Calculated properties

According to PET-MAD-S 1.6 (machine-learned potential), the scandium indium gallium nitride Sc6InGaN8 (space group C2) has an isotropic shear modulus μ (Hill approximation) of 132.3 GPa, a Young's modulus E in the Hill approximation of 324.5 GPa, a highest phonon frequency at q = 0 for the cell used in the calculation of 646.9 cm⁻¹, a formation energy referenced to the C2/c phases of Sc3InN4 and Sc3GaN4 of 7.296 meV atom⁻¹, a Poisson's ratio (Voigt–Reuss–Hill average) of 0.226 and a polycrystalline longitudinal elastic wave velocity vl of 8.470 km/s.
At the SevenNet-l3i5 (machine-learned potential) level, the V-Cr-W compound V3Cr3W2 (space group C2) shows an isotropic shear modulus μ (Hill approximation) of 51.37 GPa, a Young's modulus E in the Hill approximation of 143.8 GPa, a highest phonon frequency at q = 0 for the cell used in the calculation of 286.9 cm⁻¹, a formation energy referenced to the Immm phases of V3W and Cr3W of -28.98 meV atom⁻¹, a Poisson's ratio (Voigt–Reuss–Hill average) of 0.400 and a polycrystalline longitudinal elastic wave velocity vl of 5.404 km/s.
According to PET-OMat-S (machine-learned potential), Ti4C2SSe (space group P-6m2) has an isotropic shear modulus μ (Hill approximation) of 121.4 GPa, a Young's modulus E in the Hill approximation of 293.7 GPa, an elastic stiffness coefficient c11 of 311.8 GPa, an elastic stiffness coefficient c12 of 83.38 GPa, an elastic stiffness coefficient c13 of 101.8 GPa and an elastic stiffness coefficient c33 of 322.1 GPa.
At the MACE-MPA-0 (machine-learned potential) level, BaAu4As2 (space group C2/m) shows an isotropic shear modulus μ (Hill approximation) of 7.83 GPa, a Young's modulus E in the Hill approximation of 22.14 GPa, a Poisson's ratio (Voigt–Reuss–Hill average) of 0.413, a polycrystalline longitudinal elastic wave velocity vl of 2.306 km/s, an aggregate shear-wave velocity VS of 0.887 km/s and an elastic Debye temperature θD of 101.6 K.
According to PBEsol, IrPTe (space group Pmn21) has an isotropic shear modulus μ (Hill approximation) of 91.47 GPa, a Young's modulus E in the Hill approximation of 231.5 GPa, a Poisson's ratio (Voigt–Reuss–Hill average) of 0.265, a polycrystalline longitudinal elastic wave velocity vl of 5.287 km/s and an aggregate shear-wave velocity VS of 2.988 km/s.
At the PBEsol level, Na3SeH (space group Pm-3m) shows an isotropic shear modulus μ (Hill approximation) of 21.61 GPa, a Young's modulus E in the Hill approximation of 51.62 GPa, an elastic stiffness coefficient c11 of 58.85 GPa, an elastic stiffness coefficient c12 of 12.78 GPa, an elastic stiffness coefficient c44 of 20.72 GPa and a Poisson's ratio (Voigt–Reuss–Hill average) of 0.194.
At the PET-OMat-S (machine-learned potential) level, the Ti-Ir-Co compound Ti4IrCo (space group P4/mmm) shows an isotropic shear modulus μ (Hill approximation) of 74.11 GPa, a Young's modulus E in the Hill approximation of 191.9 GPa, an elastic stiffness coefficient c11 of 255.7 GPa, an elastic stiffness coefficient c12 of 116.0 GPa, an elastic stiffness coefficient c13 of 108.5 GPa and an elastic stiffness coefficient c33 of 228.7 GPa.
According to MACE-MPA-0 (machine-learned potential), the copper tin arsenide CuSn2As3 (space group Cc) has an isotropic shear modulus μ (Hill approximation) of 16.33 GPa, a Young's modulus E in the Hill approximation of 44.31 GPa, a Poisson's ratio (Voigt–Reuss–Hill average) of 0.356, a polycrystalline longitudinal elastic wave velocity vl of 3.637 km/s, an aggregate shear-wave velocity VS of 1.718 km/s and an elastic Debye temperature θD of 193.6 K.
According to MACE-MPA-0 (machine-learned potential), Hg3ZnSe2Te2 (space group R3m) has an isotropic shear modulus μ (Hill approximation) of 14.41 GPa, a Young's modulus E in the Hill approximation of 38.48 GPa, an elastic stiffness coefficient c11 of 61.21 GPa, an elastic stiffness coefficient c12 of 29.63 GPa, an elastic stiffness coefficient c13 of 24.22 GPa and an elastic stiffness coefficient c33 of 72.43 GPa.
According to MACE-MPA-0 (machine-learned potential), ordered In0.375Ga0.625P (space group Fmm2) has an isotropic shear modulus μ (Hill approximation) of 38.03 GPa, a Young's modulus E in the Hill approximation of 97.84 GPa, a Poisson's ratio (Voigt–Reuss–Hill average) of 0.286 and a Vickers hardness HV from an empirical formula of 5.743 GPa.
According to PET-OMat-S (machine-learned potential), LaPt4CuAlGa (space group P2/m) has an isotropic shear modulus μ (Hill approximation) of 37.26 GPa, a Young's modulus E in the Hill approximation of 102.0 GPa, a highest phonon frequency at q = 0 for the cell used in the calculation of 305.5 cm⁻¹, a formation energy referenced to the R-3m phases of LaPt4CuAl2 and LaPt4CuGa2 of -0.927 meV atom⁻¹, a Poisson's ratio (Voigt–Reuss–Hill average) of 0.368 and a polycrystalline longitudinal elastic wave velocity vl of 3.761 km/s.
According to PET-OMat-S (machine-learned potential), the zirconium titanium cobalt germanide Zr3TiCo4Ge4 (space group Cm) has an isotropic shear modulus μ (Hill approximation) of 61.52 GPa, a Young's modulus E in the Hill approximation of 161.2 GPa, a highest phonon frequency at q = 0 for the cell used in the calculation of 271.3 cm⁻¹, a formation energy referenced to the P63mc phases of TiCoGe and ZrCoGe of 5.654 meV atom⁻¹, a Poisson's ratio (Voigt–Reuss–Hill average) of 0.310 and a polycrystalline longitudinal elastic wave velocity vl of 5.436 km/s.